## tetragonal Nb4Co3Ir [I4/mmm], ε_[110] = -4.5%, uniaxial
PET-MAD-S 1.6 (machine-learned potential) results
lowest optical phonon frequency at Γ (imaginary shown as negative): 46.64 1/cm

## tetragonal MgZnCuInS4 [I-4], [001]–[110] shear strain: +4.5%
PBEsol results
lowest optical phonon frequency at Γ (imaginary shown as negative): 82.85 1/cm

## Cd3HgSe4 [I-42m]
PBEsol results
lowest optical phonon frequency at Γ (imaginary shown as negative): 31.76 1/cm

## orthorhombic TiIrCu [Cmcm], at the lattice parameters of ZrIrCu
PET-OMAD-S (machine-learned potential) results
lowest optical phonon frequency at Γ (imaginary shown as negative): 60.51 1/cm

## rhombohedral WPd4 [R-3m]
PBEsol results
lowest optical phonon frequency at Γ (imaginary shown as negative): 54.81 1/cm

## tetragonal MoZn2Al [P4/mmm], [100]–[001] shear strain: +3%
PET-OMAD-S (machine-learned potential) results
lowest optical phonon frequency at Γ (imaginary shown as negative): 167.8 1/cm

## tetragonal Pb2GaNbO6 [I4/m]
HSE06 results
lowest optical phonon frequency at Γ (imaginary shown as negative): -58.79 1/cm

## CuMoO4-III [P-1], -4.5% biaxial strain in the (010) plane
PET-OMat-S (machine-learned potential) results
remark: not the ground state
lowest optical phonon frequency at Γ (imaginary shown as negative): 111.4 1/cm

## cubic MnRhPtGa [F-43m], at the lattice parameters of MnRhPtAl
HSE06 results
lowest optical phonon frequency at Γ (imaginary shown as negative): 153.8 1/cm

## monoclinic Cs2KInBr4 [P2/m], at 4.5 gigapascals
r²SCAN results
lowest optical phonon frequency at Γ (imaginary shown as negative): -28.46 1/cm
average high-frequency dielectric constant: 3.439
orientationally averaged refractive index in the long-wavelength limit: 1.855

## tetragonal Zr2PdAs3 [P-4m2]
r²SCAN results
lowest optical phonon frequency at Γ (imaginary shown as negative): 62.01 1/cm

## B2 PdAl [Pm-3m], +1.2% biaxial strain in the (001) plane
PET-MAD-S 1.6 (machine-learned potential) results
lowest optical phonon frequency at Γ (imaginary shown as negative): 230.8 1/cm

## monoclinic MgV2S4 [C2/m], at the lattice parameters of MgV2Se4
r²SCAN results
lowest optical phonon frequency at Γ (imaginary shown as negative): 132.1 1/cm

## monoclinic W4Nb3Mo [Cm], biaxially strained by +1.5% in the (001) plane
PBEsol results
lowest optical phonon frequency at Γ (imaginary shown as negative): 139.8 1/cm

## trigonal ScGeIO6 [P312]
HISS results
lowest optical phonon frequency at Γ (imaginary shown as negative): -93.11 1/cm

## antiperovskite tetracobalt nitride, ε_[111] = +1%, uniaxial
r²SCAN results
lowest optical phonon frequency at Γ (imaginary shown as negative): 133.7 1/cm

## rhombohedral La2RuLi3 [R-3m]
SevenNet-0 (machine-learned potential) results
lowest optical phonon frequency at Γ (imaginary shown as negative): -55.94 1/cm

## Ba2LuSbO6 [Fm-3m]
PBEsol results
lowest optical phonon frequency at Γ (imaginary shown as negative): -32.88 1/cm

## trigonal TlCdRhCl6 [P312], biaxially strained by +0.5% in the (10-10) plane
PBEsol results
lowest optical phonon frequency at Γ (imaginary shown as negative): 28.42 1/cm

## tetragonal CoCu2SiSe4 [I-42m]
MACE-MPA-0 (machine-learned potential) results
remark: not the ground state
lowest optical phonon frequency at Γ (imaginary shown as negative): 69.08 1/cm

## orthorhombic WTiSi2 [Imm2]
HSE06 results
lowest optical phonon frequency at Γ (imaginary shown as negative): 86.42 1/cm

## tetragonal Hf3Pd [P4/mmm]
HSE06 results
lowest optical phonon frequency at Γ (imaginary shown as negative): 90.20 1/cm

## monoclinic InAsS3 [C2/m], at the lattice parameters of InSbS3
HSE06+D3(BJ) results
lowest optical phonon frequency at Γ (imaginary shown as negative): -164.4 1/cm

## Sr2LuAgF8 [I4/mmm]
PBEsol results
lowest optical phonon frequency at Γ (imaginary shown as negative): 43.90 1/cm
average high-frequency dielectric constant: 2.534
orientationally averaged refractive index in the long-wavelength limit: 1.592
Δn (ne − no): -0.013